LDA gives TiPtO4 in C2/m, No. 12 (remark: doubtful: it includes the strain energy of another functional's geometry) a total-energy difference E − E_Imm2 of 191.0 meV per atom.
rev-vdW-DF2 predicts that LaZnGa in C2/m (remark: doubtful: it includes the strain energy of another functional's geometry) has a total-energy difference E − E_Imm2 of -4.91 meV per atom.
mBEEF predicts that rock-salt tin monosulfide has a total-energy difference E − E_Imm2 of 38.07 meV per atom.
BLYP predicts that YAgAl in P-62m, No. 189 (remark: doubtful: it includes the strain energy of another functional's geometry) has a total-energy difference E − E_Imm2 of 40.56 meV per atom.
AM05 predicts that NbMo in Cmmm, No. 65 (remark: doubtful: it includes the strain energy of another functional's geometry) has a total-energy difference E − E_Imm2 of 15.86 meV per atom.